First-principles data

We ran rev-vdW-DF2 on MoI$_{4}$ adsorbed on a silicon-terminated Mo$_{3}$Si(110) slab precovered with 5.9 iodine atoms per nm² (1.35 nm² of surface per periodic cell) and found that its longest Mo-I bond length within the adsorbate is 2.59 Å.